## 3C-silicon carbide in F-43m, B(i) defect, in the q = +3 charge state
HSE06 (partly with r²SCAN force constants) + T-matrix results
remark: not checked against measurements; the defect's scattering is probably a little low; a charged defect's resonance can depend on the cell's size
lowest phonon scattering resonance frequency (sharp or broad) from phase-shift analysis: 12 THz

## diamond (carbon), Li(C) defect, defect charge +1, spin moment 2 μB, off-site Li configuration
HSE06 (partly with r²SCAN force constants) + T-matrix results
remark: not checked against measurements; leaves out scattering by the defect's spin or reorientation; from a small supercell, whose images affect the defect strongly; rough, as a distortion around the defect is nearly unstable
lowest phonon scattering resonance frequency (sharp or broad) from phase-shift analysis: 6.3 THz